{"formula": "Ca1 Rh2 S6", "sg": "P-31m, no. 162", "xc": "DFT-PBEsol", "volume per atom [Å^3/atom]": 18.5}
{"formula": "Ge2 Nb1 V2", "sg": "P4/mbm, no. 127", "xc": "r2SCAN+SOC", "volume per atom [Å^3/atom]": 14.9}
{"formula": "Be1 Mg3 N2 O1", "sg": "P4/mmm, no. 123", "xc": "PBEsol+U", "volume per atom [Å^3/atom]": 10.2}
{"formula": "Ta4InC2As", "sg": "P-6m2", "xc": "DFT-r2SCAN", "volume per atom [Å^3/atom]": 14.9}
{"formula": "Fe5Co4Pt", "sg": "P4/mmm", "case": "+1.2% uniaxial strain along [001]", "xc": "DFT-PBEsol", "volume per atom [Å^3/atom]": 11.5}
{"formula": "Ta1 W8", "sg": "I4/mmm, no. 139", "xc": "DFT-r2SCAN", "volume per atom [Å^3/atom]": 16.2}
{"formula": "Au5 Cu1", "sg": "C2/m, no. 12", "xc": "DFT-r2SCAN", "volume per atom [Å^3/atom]": 16.7}
{"formula": "Ge3 Mo5", "sg": "I4/mcm, no. 140", "case": "+1.5% uniaxial strain along [001]", "xc": "PET-OMAD-S (machine-learned potential)", "volume per atom [Å^3/atom]": 14.9}